First-principles data

TlPbI3 [Cmcm], (110) surface, 8.7 Å film
functional: HSE03
conduction band minimum below the vacuum level: 3.3 eV

tetragonal Na₆PbO₅ [I4mm], (100) surface, 11.7 Å film
functional: PBEsol+D3(BJ)
conduction band minimum below the vacuum level: 3.5 eV

beta-TaNO [P2₁/c], (010) surface, 5.1 Å film
functional: HSE06@PBE
conduction band minimum below the vacuum level: 2.3 eV

alpha-lead(II) oxide, atomically thin sheet, 3 layers
functional: rev-vdW-DF2
conduction band minimum below the vacuum level: 2.7 eV

monoclinic GaAlO₃, (001) surface, 5.5 Å film
functional: HSE06@PBE
conduction band minimum below the vacuum level: 4.5 eV

monoclinic Mg₂Cd₂HgTeSe₄ [C2], (100) surface, 14.5 Å film
functional: r2SCAN
remark: doubtful: the cells may differ in a second way, such as a distortion that only some of them made, so their differences needn't come from the stated change
conduction band minimum below the vacuum level: 4.5 eV

WMoSe4 [Pmma], sheet, 2 layers
functional: optB88-vdW
conduction band minimum below the vacuum level: 4.0 eV

monoclinic Hf₂Sn₂S₃Se₅ [Cm], atomically thin sheet, 1 layer
functional: PBE+D3(BJ)
remark: doubtful
conduction band minimum below the vacuum level: 5.1 eV

t-zirconium dioxide, (100) surface, 5.4 Å film
functional: PW91
conduction band minimum below the vacuum level: 2.1 eV
expt.: ZrO2 (phase not stated): electron affinity 2.07 eV

ordered SiSe₀.₂₅S₁.₇₅, atomically thin sheet
functional: PBEsol
conduction band minimum below the vacuum level: 3.3 eV

tetragonal bismuth oxyselenide (Bi₂O₂Se) [I4/mmm], (101) surface, 3.7 Å film
functional: PBE
conduction band minimum below the vacuum level: 3.5 eV

monoclinic PtPdSe₂S₂ [P2₁/c], (001) surface, 5.6 Å film
functional: PBEsol
conduction band minimum below the vacuum level: 4.5 eV

GeTiO₃, substitutional aluminum on the germanium site (Al_Ge) in a sheet, 1 in 6
functional: LDA
remark: doubtful
conduction band minimum below the vacuum level: 4.6 eV

orthorhombic PdSeS [Pca2₁], (100) surface, 5.8 Å film
functional: PBE
conduction band minimum below the vacuum level: 4.6 eV

aluminum oxide (Al₂O₃), slab cut parallel to the (0001) plane, about 9 Å thick, with In for the outermost Al
functional: AM05
conduction band minimum below the vacuum level: 2.2 eV

cubic magnesium oxide (MgO) [Fm3̄m], (001) surface, 8.5 Å film
functional: r2SCAN
conduction band minimum below the vacuum level: 1.3 eV
expt.: MgO (Fm-3m): electron affinity 1 eV

ordered Zr₀.₅Ti₀.₅S₃, atomically thin sheet
functional: r2SCAN+D3(BJ)-ATM
remark: doubtful
conduction band minimum below the vacuum level: 5.2 eV

matlockite-type SrFBr [P4/nmm], (100) surface, 10.4 Å film
functional: PBE0@PBE
conduction band minimum below the vacuum level: 1.1 eV

trigonal Pb₂SnSe₃ [P3̄m1], (112̄0) surface, 8.5 Å film
functional: RPBE
conduction band minimum below the vacuum level: 3.5 eV

orthorhombic BAl₂P₂As [Imm2], (100) surface, 5.5 Å film
functional: PBE+D3(BJ)
conduction band minimum below the vacuum level: 5.1 eV

monoclinic ordered W₀.₅Mo₀.₅Te₂ [C2/m], atomically thin sheet, 2 layers
functional: PBEsol
conduction band minimum below the vacuum level: 3.7 eV

ordered Ga₀.₈Al₀.₂P, slab cut parallel to the (100) plane, about 9 Å thick ({310} on the underlying cubic axes), with In for the outermost Ga
functional: PBE0@PBE
conduction band minimum below the vacuum level: 2.6 eV

rhombohedral PbSnSSe [R3m], (112̄0) surface, 4.2 Å film
functional: PBEsol
conduction band minimum below the vacuum level: 3.4 eV

2H-SnS2 [P-3m1], sheet, 2 layers
functional: HSEsol
conduction band minimum below the vacuum level: 5.1 eV
expt.: SnS2 (P-3m1): electron affinity 4.16 eV (single crystal, 300 K, slight surface contamination, possible band bending, XPS and IPES)